First-principles data

| compound | system | theory | remark | base-10 logarithm of the reaction probability per incident gas molecule at 300 °C, if not blocked by the layer |
|---|---|---|---|---|
| the reaction HCOOH* → HCO* + OH* on Mo(110) precovered with 10.7 F per nm² | 1.12 nm² cell | harmonic transition-state theory on rev-vdW-DF2 | this method missed its lab check on clean surfaces' barriers; the layer has a lower arrangement that the search missed; the barrier may be too high, as the path starts above the reactants' lowest state; the layer rearranges into a higher form than its reference, and a lower one may exist; any barrier to entering the layer is left out | 0.0 |